Calculated properties

compound & case & theory & remark & surface energy (mean of both faces, relative to the crystal and free NH3 and H2O at 0 K) [J/m2] & energy relative to the bulk hexagonal (P-3m1) phase and free NH3 and H2O at 0 K [meV per cation] & energy change from the bare film (per 3 O replaced by 2 N, taking up NH3 and giving off H2O, negative if favorable) [eV] & magnitude of the difference between its faces' vacuum levels [eV] & change in ionisation energy from the bare film (from the bulk band edge, mean of both faces) [eV] \\
\hline
free-standing 4-cation-layer (0001) slab of hexagonal P-3m1 La2O3 & indexed on a 3.9 × 3.9 × 6.1 Å cell, 2×2 supercell, 1 × (3 O replaced by 2 N) on each face per 53 Å² cell & r2SCAN+rVV10 & not checked against measurements & 3.2 & 1335.9 & 7.441 & 0.00 & -0.29 \\